Simulation summary

Crystal & Space group & Case & Method & Remark & Surface energy γ [J/m²] \\
\hline
ferruccite (NaBF4) & Cmcm & (100) surface, 6.8 Å film & r2SCAN & - & 0.16 \\
Ag3Al & C2/m & (100) surface, 6.0 Å film & HSE06 & doubtful: it includes the strain energy of another functional's geometry & 0.99 \\
V2TaN & C2/m, No. 12 & (010) slab, 4.4 Å slab & PBEsol & - & 2.56 \\
Al4CuNiRu2 & I4mm, No. 107 & (100) slab, 10.0 Å slab & SevenNet-0 (machine-learned potential) & - & 1.54 \\
TiAu2Zn2 & Cmcm & (110) surface, 8.2 Å film & vdW-DF-cx & doubtful: it includes the strain energy of another functional's geometry & 2.08 \\
marcasite-type Bi2Pt & - & (001) slab, 10.4 Å slab & vdW-DF-cx & doubtful: it includes the strain energy of another functional's geometry & 1.07 \\
Ag2SrTe2 & P-3m1, No. 164 & (10-11) slab, 10.6 Å slab & r2SCAN+SOC & doubtful: it includes the strain energy of another functional's geometry & 0.22 \\
TiTa2NbMo4 & R-3m & (11-20) surface, 4.5 Å film & r2SCAN & - & 2.73 \\
Mg3Ga & P-6m2 & (11-20) surface, 7.9 Å film & OFR2 & doubtful: it includes the strain energy of another functional's geometry & 0.71 \\
AgW7 & Cmmm, No. 65 & (010) slab, 11.1 Å slab & HSE06 & doubtful: it includes the strain energy of another functional's geometry & 3.22 \\
Co4Ga3Ge & P4/mmm & (110) surface, 6.0 Å film & PET-OMat-S (machine-learned potential) & - & 1.12 \\
La4Ca3 & I4/mmm, No. 139 & (101) slab, 7.4 Å slab & HSE06 & doubtful: it includes the strain energy of another functional's geometry & 0.65 \\
IrVNbTi & F-43m, No. 216 & (110) slab, 10.9 Å slab & HSE12s & doubtful: it includes the strain energy of another functional's geometry & 2.63 \\
AgPd5Sc4 & P4/mmm, No. 123 & (110) slab, 7.0 Å slab & r2SCAN & - & 1.27 \\
pyrite-type PbO2 & Pa-3 & (001) surface, 10.8 Å film & PBEsol+D3(BJ) & doubtful: it includes the strain energy of another functional's geometry & 1.42 \\
AuBa2O4 & I4/mmm, No. 139 & (001) slab, 19.3 Å slab & MACE-MPA-0 (machine-learned potential) & - & 0.47 \\